Q: What does r2SCAN+rVV10 give for Mn4/Al(111) (energetically best mounded or standing shape)?
A: The shortest Mn-Mn distance within the cluster is 2.53 Å, the shortest distance to a surface Al atom is 2.50 Å, the net Hirshfeld spin moment on the cluster is 1.3 μB and the adhesion energy against the free cluster frozen in this shape (positive if bound) is 5.77 eV.

Q: What does HISS give for B-site Bi (Bi_{B}) in cubic BAs in F4̄3m, no. 216 (total magnetization (μB): 1 for q = +1, 0 for q = 0) (remark: such values missed their lab check)?
A: The relaxation energy (charge +1, from the geometry of charge 0) is 0.27 eV, the Huang Rhys factor (charge +1, from the geometry of charge 0) is 27, the effective phonon energy (charge +1, along the +1/0 configuration coordinate) is 10 meV, the relaxation energy (charge 0, from the geometry of charge +1) is 0.13 eV, the Huang Rhys factor (charge 0, from the geometry of charge +1) is 12 and the effective phonon energy (charge 0, along the +1/0 configuration coordinate) is 11 meV.

Q: What does r2SCAN+rVV10 give for the reaction Si-F + H2S → Si-SH + HF of one molecule with one Si-F bond in fluorinated silicate glass (SiOF) containing 7 at.% F (Si₃₆F₈O₆₈ cell) (at one 1.58 Å bond picked as typical, with the attacked Si bonded to F at 1.58, O at 1.60, O at 1.62 and O at 1.62 Å, and the leaving F to 1 Si, in the product) (remark: the glass is a bond-switching model)?
A: The Bader charge of the attacked Si is 3.14 e and the Bader charge of the molecule's S is -0.64 e.

Task: estimate the DD-PBE0 + transition-state theory with r2SCAN prefactors result for H interstitial in 3:1:2 (In:Sn:Zn) amorphous In-Sn-Zn oxide (sample #5, 145 atoms) (remark: a learned potential made the glass; the activation energy is too high, to judge by measurements on In-Ga-Zn oxides).
Answer: log10 of the defect's diffusivity in cm²/s (charge +1, at 100 °C) -17.7, log10 of the defect's diffusivity in cm²/s (charge +1, at 200 °C) -14.5, log10 of the defect's diffusivity in cm²/s (charge +1, at 300 °C) -12.5 and log10 of the defect's diffusivity in cm²/s (charge +1, at 400 °C) -11.1

Q: What does DFT-HSE06 give for an O vacancy with added F near the interface of orthorhombic Hf0.5Zr0.5O2(100) on amorphous SiO2 (0.6 Å into the amorphous SiO2 from interface 1) (remark: one site in one model)?
A: The net spin moment (charge state -1) is 0.00 μB, the length of the F atom's shortest bond, to Hf (charge state -1) is 1.940 Å and the intrinsic atomic orbital (IAO) charge of the F atom (charge state -1) is -0.51 e.

Task: estimate the harmonic transition-state theory on RPBE//rev-vdW-DF2 result for the reaction MoCl₅* + Zn* → MoCl₄* + ZnCl* on Mo(110) precovered with 14.3 Zn per nm² (surface cell area 1.12 nm²) (remark: close to its periodic image, so may depend on the cell's size; the path may rise further; only an estimate, as no saddle converged; may be too fast, as any rise to the separated fragments isn't counted).
Answer: log10 of the forward rate constant in s⁻¹ (200 °C, per site at unit coverages) 7.3, log10 of the forward rate constant in s⁻¹ (300 °C, per site at unit coverages) 8.1 and log10 of the forward rate constant in s⁻¹ (400 °C, per site at unit coverages) 8.6

Q: What does DFT-HSE06 give for Hf on Al's site next to Ti on Al's site in wurtzite AlN in P63mc (charge +1, spin 1/2, about Cs symmetry, nucleus: N with 3 Al at 1.88 to 1.93 Å, 1 Ti at 2.04 Å and 1 Hf at 2.90 Å, 2.04 Å from the atom with the most spin)?
A: The principal ¹⁴N hyperfine value (smallest in size) is 1.36 MHz, the principal ¹⁴N hyperfine value (middle in size) is -4.22 MHz, the principal ¹⁴N hyperfine value (largest in size) is -4.45 MHz and the core-polarization part of the isotropic ¹⁴N hyperfine coupling is -0.95 MHz.

Task: estimate the harmonic transition-state theory on r2SCAN+rVV10//rev-vdW-DF2 result for CO₂(ads) → CO(ads) + O(ads) on Rh(111) at an O precoverage of 9.9 nm⁻² (surface cell area 1.01 nm²) (remark: the same calculation in rev-vdW-DF2 missed its lab check on clean surfaces' barriers; the layer rearranges into a higher form than its reference, and a lower one may exist; the search may have missed a lower arrangement of the layer; the slab's lower magnetic state isn't used).
Answer: log10 of the backward rate constant in s⁻¹ (300 °C, per site at unit coverages) 1.0

Task: estimate the transition-state theory with Eckart tunneling on PW6B95-D3(BJ)//ωB97X-D3(BJ) result for the gas-phase protolysis Ni(EtCp)2 + HCOOH → Ni(EtCp)(HCOO) + EtCpH (EtCpH: 1-ethylcyclopentadiene) (remark: the same calculation in ωB97M-V missed its lab check on rates).
Answer: log10 of the rate constant in cm³ molecule⁻¹ s⁻¹ (100 °C, high-pressure limit) -24.2, log10 of the rate constant in cm³ molecule⁻¹ s⁻¹ (200 °C, high-pressure limit) -22.4, log10 of the rate constant in cm³ molecule⁻¹ s⁻¹ (300 °C, high-pressure limit) -21.1 and log10 of the rate constant in cm³ molecule⁻¹ s⁻¹ (400 °C, high-pressure limit) -20.2

Task: estimate the r2SCAN+rVV10 result for a neutral Se atom on Ge's site in H-terminated Ge(111) (1.25 nm² surface cell) (remark: this method missed its lab check).
Answer: segregation energy from the eighth atomic layer to the top atomic layer (negative if favourable) -0.64 eV, segregation energy from the eighth atomic layer to the fourth atomic layer (negative if favourable) 0.03 eV and segregation energy from the eighth atomic layer to the top atomic layer, with that site's H gone to the gas as ½ H2 (negative if favourable) -1.34 eV

Task: estimate the HSE06 + one-dimensional multiphonon theory result for the H–vacancy complex (Hᵢ–V_{N}) in β-Si₃N₄ (nitrogen site having 3 silicon neighbours, mean distance 1.74 Å, excess of spin-up over spin-down worth 1 μB at charge -1 and 0 μB at charge -2, charge -2 relaxed to a metastable form) (remark: one charge is never the lowest (negative U); such values missed their lab check badly, and real capture can be far faster).
Answer: direct multiphonon capture cross-section at 300 K (electron capture at charge -1) 7e-20 cm², direct multiphonon capture cross-section at 150 K (electron capture at charge -1) 7.7e-21 cm², direct multiphonon capture cross-section at 450 K (electron capture at charge -1) 2.3e-19 cm², direct multiphonon capture coefficient at 300 K (electron capture at charge -1) 9.7e-13 cm³/s and activation energy of the capture cross-section near 300 K (electron capture at charge -1) 0.08 eV

Q: What does rev-vdW-DF2 give for SiH₃N(CH₃)₂* → N(CH₃)₂* + SiH₃* on NbSi₂(101̄2) with Si termination and a CH₃ precoverage of 7.8 per nm² (surface cell area 1.53 nm²) (remark: this method missed its lab check on clean surfaces' barriers; the surface itself rearranges; the saddle has no imaginary mode on a rigid slab; the layer rearranges into a higher form than its reference, and a lower one may exist; may include a further rebuilding of the surface)?
A: The activation barrier from the adsorbed reactant is 1.43 eV.

Task: estimate the DFT-HSE06 result for Ge-site Ir (Ir_{Ge}) in cristobalite-like GeSe₂ in I4̄2d, no. 122.
Answer: emission width at 300 K (electron capture at charge 0) 0.30 eV

Task: estimate the r2SCAN with semicore states result for an O atom (bonded to 1 In and 2 Zn at 1.87 to 1.99 Å) in amorphous indium gallium zinc oxide with an atomic ratio of In:Ga:Zn = 1:2:1 (pristine structure from quench run 8) (remark: such values missed their lab check; a learned potential made the glass).
Answer: quadrupole coupling C_Q of ¹⁷O 5.72 MHz

Task: estimate the r2SCAN+rVV10 result for the etch step (*Si)2SiBr2 + HBr(g) → (*Si)SiBr3 + *SiH (HBr breaking the Si-Si back bond; once the site has reacted with 1 Br2) on Si(100)-(2×1), with one Br on each dimer atom (1.18 nm² cell) (remark: includes the strain of a crowded layer; one ligand starts as a bridge to another atom; other bonds change too).
Answer: length of the new Si-Br bond in the product 2.27 Å and length of the new Si-H bond in the product 1.50 Å

Task: estimate the rev-vdW-DF2 result for AlH₂(Me-amd)* → AlH₂* + Me-amd* over Cu(111) (Me-amd: N,N'-dimethylacetamidinate) (remark: DFT didn't follow the whole path).
Answer: zero-point correction to the forward barrier -0.05 eV

Task: estimate the rev-vdW-DF2 result for Ni(CH3C(O)CHC(CH2)O)(acac) adsorbed on Ni/Si-terminated NiSi(010) (axes b < a < c) (acac: acetylacetonate).
Answer: longest C-O bond length within the adsorbate 1.33 Å and longest Ni-O bond length within the adsorbate 2.01 Å

Q: What does HSE06 ΔSCF on r2SCAN geometries give for an In atom (neighbours O at 2.07, 2.12, 2.14, 2.19 and 2.26 Å; nearest metal Ga at 2.95 Å; 2.86 Å from the defect) at interstitial H (charge +1; as a hydroxyl; nearest metals Ga at 2.5 Å, In at 2.9 Å, In at 2.9 Å, Ga at 3.0 Å and Ga at 3.2 Å) in a-InGaO (In:Ga = 1:2) (remark: not checked against measurements; a learned potential made the glass; the structure isn't a minimum in HSE06; without the cell's charged background, about 0.2 eV higher per unit of positive charge)?
A: The core-level In 3d binding-energy shift (relative to its element's mean in the defect-free film) is 0.17 eV.

Q: What does ωB97M-V/SMD//B3LYP-D4 with 12 explicit outer waters give for the aqueous species Mn(C₃H₄N₂)₂(H₂O)₄²⁺ (octahedral, sextet, ligand bound by 2 ring N, protonated at ring N ×2; ligand, in any protonation state: pyrazole)?
A: The total intrinsic atomic orbital charge on the outer waters is 0.44 e.

Task: estimate the r2SCAN+rVV10 on r2SCAN geometries result for one impact of a neutral 25 eV Ar atom on α-quartz SiO₂(0001) with 9.7 geminal silanol groups/nm², dosed with 2.8 HCl/nm² (along the normal, aimed 0.1 Å from the highest Si atom, closest distance of the line 1.83 Å to H 1.2 Å above the top and 1.46 Å to H 0.7 Å above the top, with the slab at 0 K, when the force on the projectile is greatest) (remark: not checked against measurements; one trajectory, not a mean).
Answer: potential energy (relative to the slab at rest and the projectile far away) 8.84 eV

Task: estimate the B3LYP-D4/C-PCM result for the Si(OH)₃-OB(OH)₂ + H₂F₃⁻ reaction in water (Si–O cleavage, borosilicate glass cluster model) (associative pathway, 3 additional explicit waters, etchant concentration 1 mol/L) (remark: this method missed its lab check).
Answer: Gibbs energy rise at 25 °C (between the two points that set ωB97M-V's barrier) 41.0 kJ/mol

Task: estimate the DFT-r2SCAN result for one impact of a neutral 25 eV Ar atom on Ge(100)-(2×1), with one Cl on each dimer atom (incident along the normal, aimed at a point 0.1 Å from the highest Ge atom, on a line that passes 0.70 Å from Cl 2.0 Å above the top and 0.10 Å from Ge at the top, slab at 0 K, at the moment of the greatest force on the projectile) (remark: not checked against measurements; one trajectory, not a mean).
Answer: potential energy (relative to the slab at rest and the projectile far away) 11.62 eV

Task: estimate the ωB97M-V//ωB97X-D3(BJ) result for the gas-phase ligand exchange WH(O)2Cl + AlH3 → WH2(O)2 + AlH2Cl (remark: not checked against measurements).
Answer: reaction enthalpy at 298 K -14.1 kJ/mol, Gibbs energy of reaction at 100 °C and 1 bar -16.6 kJ/mol, Gibbs energy of reaction at 200 °C and 1 bar -17.2 kJ/mol, Gibbs energy of reaction at 300 °C and 1 bar -17.7 kJ/mol and Gibbs energy of reaction at 400 °C and 1 bar -18.3 kJ/mol

Q: What does r2SCAN ΔSCF on r2SCAN+rVV10 geometries give for an F atom (in ClF, which has no bond to the surface; bonded to Cl; accepting an H bond from O) of reacted ClF3 (split into ClF2 (on Hf) and F (on Hf)) on surface-hydroxylated m-HfO₂(1̄11) (2.3 OH_t and 2.3 OH_br per nm²) (adsorbed at a surface density of 0.76 × 10¹⁴ per cm²) (remark: not checked against measurements; other products may be lower; less sure, as electrons probably drifted into a level that the hole pulls down)?
A: The core-level F 1s binding-energy shift (relative to F bonded to Cl in gaseous ClF3, a mean over 3 such atoms) is -2.84 eV and the final-state (screening) part of the F 1s shift (relative to F bonded to Cl in gaseous ClF3, a mean over 3 such atoms) is -1.63 eV.

Q: What does B3LYP-D4/C-PCM with 12 explicit outer waters give for [Ta(C₆H₁₀NO₄)(OH)₂(H₂O)] dissolved in water (pentagonal bipyramidal, singlet, ligand bound by 2 alcohol O, 1 amine N and 1 carboxyl O; ligand, in any protonation state: bicinate)?
A: The mean bond length from Ta to the ligand's alcohol O is 1.988 Å, the mean bond length from Ta to the ligand's carboxyl O is 2.142 Å, the mean bond length from Ta to the ligand's amine N is 2.400 Å, the mean bond length from Ta to hydroxide is 1.981 Å, the mean bond length from Ta to water is 2.201 Å and the number of hydrogen bonds donated to the outer waters is 4.

Task: estimate the DFT-r2SCAN result for Mo substituting for Si at the (112)[1-10] symmetric tilt grain boundary in C11b WSi2 (substituting on the most open Si site, one solute atom per 0.82 nm²) (remark: not checked against measurements).
Answer: segregation energy from a substitutional site in bulk WSi2 (negative if bound) -1.21 eV

Task: estimate the PBE0-D3(BJ) on r2SCAN+rVV10 geometries result for the reaction Si-N + CH3OH → Si-OCH3 + H-N of one molecule with one Si-N bond in amorphous Si2N2O (at one 1.74 Å bond picked for a low product, with the attacked Si bonded to 1 O and 3 N, and the leaving N to 3 Si at angles of 115° and 121° to the bond) (remark: barely checked against measurements; a learned potential made the glass; probably about 0.2 eV too low, to judge by coupled cluster on molecules; the attacked bond doesn't fully break).
Answer: transition-state energy (relative to the free gas and the empty glass) 1.53 eV

Task: estimate the rev-vdW-DF2 on r2SCAN+rVV10 geometries result for one HF molecule in borosilicate glass with four B to 15 Si (modelled as Si30B8O72) (remark: not checked against measurements; the glass is a bond-switching model; in some cells one of the path's saddles is unconfirmed, so the barrier may be too low).
Answer: barrier to permeation (highest point of the easiest path through the glass, relative to the free gas, median over 5 cells) 0.14 eV and barrier to diffusion (highest point of the easiest path through the glass, relative to the lowest site, median over 5 cells) 0.65 eV

Q: What does HSE06 on r2SCAN geometries give for Mn-doped InGaZnO₄ (R3m, 11.1% of Ga sites substituted, 1.4×10²¹ cm⁻³) (periodically doped crystal, Ga and Zn segregated by layer, neutral dopants, cell held at the pristine r2SCAN size and shape, no spin-orbit interaction) (remark: not checked against measurements; other states lie between the host-like edges)?
A: The computed change in the band gap on doping (between the host-like band edges) is 0.079 eV and the computed gap between the doped cell's filled and empty bands (at the sampled k-points) is 3.014 eV.

Task: estimate the DFT-HSE06 result for H_i point defect near the interface of a-Y₂O₃ on a-SiO₂ (on the a-Y₂O₃ side, 3.8 Å from interface 1, bonds: 1 O at charge +2, 3 Y at charge -1) (remark: one site in one model; includes a wider rearrangement of the stack; the H stays a proton, with its electrons on the stack's own atoms; not converged with the cell's size; a charge may be bound only by the small cell; its depth differs with its charge; this method missed its lab check).
Answer: effective correlation energy U (charge +1) 3.45 eV

Task: estimate the DFT-HSE06 result for Sr-site Hf (Hf_{Sr}) in Aurivillius-phase SrBi₂Ta₂O₉ in Cmc2₁, no. 36 (chemical potentials referenced to the elemental phases) (remark: a hybrid suits this metal reservoir poorly; not checked against measurements).
Answer: formation energy with Fermi level in mid gap -1.82 eV, most stable charge with Fermi level in mid gap 2 e and formation energy with Fermi level at valence band top (charge +2) -5.58 eV

Task: estimate the HSE06 on r2SCAN geometries result for an O atom (neighbours Ga at 1.82 Å (which has 4 O), Ga at 1.92 Å (5 O), Ga at 1.94 Å (4 O); 2.7 Å from the defect) at an O vacancy (charge 0; the missing O was bonded to 2 Ga and 1 Zn; nearest metals Zn at 1.5 Å, Ga at 1.6 Å, Ga at 1.8 Å, Ga at 3.1 Å and Ga at 3.3 Å) in amorphous Ga-Zn oxide (Ga:Zn = 2:1) (remark: such values missed their lab check; a learned potential made the glass).
Answer: quadrupole coupling C_Q of ¹⁷O 4.87 MHz and field-gradient asymmetry η 0.70